Calculated properties

1. monoclinic RbTl2F3 [C2/c, #15]: r2SCAN+rVV10 mass per unit volume 6.19 g/cm3, cohesive energy of the solid 3.52 eV/atom
2. LiInCO4 [Pnma]: DFT-PBEsol total magnetic moment per atom 0.00 Bohr magnetons per atom
3. cubic PbO2 [Fm-3m, #225], (111)-oriented surface: DFT-PBE γ_surf 0.47 J m-2
4. orthorhombic MgRhAs [Pnma, #62]: DFT-r2SCAN formation energy per atom -0.64 eV/atom